DFT results

Ge2 Se3 (R-3m) | r²SCAN, from the optical spectrum | plasma energy of the free electrons 4.06 eV
gallium aluminum oxide (Ga₂AlO₄) (Imma) | r²SCAN, from the optical spectrum | plasma energy of the free electrons 2.12 eV
lithium hafnium zirconium nitride (LiHf₂ZrN₄) (P4/mmm) | r²SCAN, from the optical spectrum | plasma energy of the free electrons 5.26 eV
Hf3N4H (P4mm) | r²SCAN, from the optical spectrum | plasma energy of the free electrons 5.10 eV
BeAlB4 (Cmcm) | r²SCAN, from the optical spectrum | plasma energy of the free electrons 5.68 eV
strontium yttrium oxide (Sr₃YO₄) (P2/c) | r²SCAN+rVV10, from the optical spectrum | plasma energy of the free electrons 3.81 eV
calcium yttrium telluride (CaY₃Te₄) (Pm-3m), wavelength: 555, thickness: 200 | PBEsol, from the optical spectrum | plasma energy of the free electrons 5.02 eV
Cu3 Ge15 O26 (P1) | r²SCAN, from the optical spectrum | plasma energy of the free electrons 1.11 eV